First-principles data

According to DFT-PBEsol, tetragonal Heusler Rh$_{2}$FeSn has a spin magnetic moment μ$_{S}$ on the rhodium atom of 0.37 μ_B and a spin magnetic moment μ$_{S}$ on the iron atom of 3.08 μ_B.

At the BEEF-vdW level, B2 HoRh (remark: 4f moments left out) shows a spin magnetic moment μ$_{S}$ on the rhodium atom of 0.00 μ_B.

According to revTPSS, Rh2Si in Pnma has a spin magnetic moment μ$_{S}$ on the rhodium atom of 0.00 μ_B.

At the RPBE level, CsCl-type YRh shows a spin magnetic moment μ$_{S}$ on the rhodium atom of 0.00 μ_B.

According to revPBE, pyrite-type rhodium diselenide in No. 205 has a spin magnetic moment μ$_{S}$ on the rhodium atom of 0.00 μ_B.